compound	symmetry	theory	remark	magnetization M [μB/atom]
LiWS2	F-43m	DFT-r2SCAN	-	0.00
MnPuF6	Cmcm	r2SCAN+U	the magnetic order is undecided	1.12
K2CuSb	Cmcm	HSEsol	-	0.00
strontium lutetium hafnium oxide SrLu2HfO6	R3	DFT-r2SCAN	-	0.00
manganese iron nitride Mn3FeN	Pm-3m	DFT-r2SCAN	-	0.00
lithium ozonide	Fdd2	DFT-r2SCAN	the magnetic order is undecided	0.00
Gd4SbSe3	I4/mmm	r2SCAN+rVV10	the magnetic order is undecided	0.00
Li-Al compound Li6Al	R-3m	DFT-PBE	-	0.00
Rb2CoF6	Fm-3m	r2SCAN+U	-	0.11
strontium mercury oxide SrHgO2	P2/c	DFT-r2SCAN	-	0.00
cesium barium europium iodide Cs2BaEuI6	R3	DFT-PBE	-	0.70
lithium strontium copper nitride Li2SrCu2N2	I4_1/amd	DFT-r2SCAN	-	0.00
tungsten cobalt silicide WCoSi	Imma	DFT-r2SCAN	-	0.00
Y-Cu-Al compound Y4Cu3Al5	C2/m	DFT-r2SCAN	-	0.00
YbMgS2	P4/mmm	DFT-r2SCAN	-	0.00
calcium lanthanum scandium oxide CaLaScO4	Cmc2_1	DFT-PBE	-	0.00
CuNbS3	P21/m	r2SCAN+rVV10	-	0.00
SiBPO6	P1	DFT-PBE	-	0.00
(C2H7N)(C2N2S4)	P1	r2SCAN+D4	-	0.00
cobalt gallium oxide CoGa3O6	P-1	r2SCAN+U	-	0.00
lithium copper arsenide LiCu4As2	R-3m	DFT-r2SCAN	-	0.00
Ba(OH)2·3H2O	Pm	DFT-r2SCAN	-	0.00
SrGeTeO6	P312	DFT-PBE	-	0.00
KSrTiOsO6	Fddd	r2SCAN+U	-	0.00